{"compound": "CSi", "space_group": "P-6m2, no. 187", "method": "PET-OMAD-S (machine-learned potential)", "energy relative to the P63mc (form 1) phase [meV atom⁻¹]": 1298}